compound; case; functional; remark; spin-up minus spin-down electron count in the atom's Voronoi cell [electrons]
diamond cubic silicon; C interstitial adjacent to As on a lattice site (C_i–As_Si), charge 0, spin 1/2, about Cs symmetry, nucleus: Si with 4 Si at 2.35 to 2.36 Å, 3.32 Å from the atom with the most spin, mean of 2 alike; r²SCAN on HSE06 geometries; sensitive to the k-mesh; 0.034